Calculated properties

According to one-shot HSE06 on r²SCAN+rVV10 orbitals and geometries, a free-standing (110) film of 3 cation layers cut from tetragonal (P42/nmc) Hf0.5Zr0.5O2 (indexed on a 3.6 × 3.6 × 5.2 Å cell, Hf and Zr in alternate planes, bare) (remark: not checked against measurements; the film left that phase as it relaxed, and what it became depends on the search) has an excess energy per surface area (mean of both faces, relative to the crystal) of 1.194 J/m² and an energy relative to the bulk monoclinic (P21/c) phase of 777.7 meV per cation.
At the LDA on r²SCAN+rVV10 geometries level, an unsupported 7-cation-layer ZrO2 (011) slab cleaved from the centrosymmetric orthorhombic Pbcn phase (indexing cell: 5.0 × 5.6 × 5.2 Å, adsorbates: none) (remark: not checked against measurements; the Pbcn crystal isn't quite a minimum; the film left that phase as it relaxed, and what it became depends on the search) shows an excess energy per surface area (mean of both faces, relative to the crystal) of 1.554 J/m², an energy relative to the bulk monoclinic (P21/c) phase of 730.6 meV per cation and a magnitude of the difference between its faces' vacuum levels of 0.00 eV.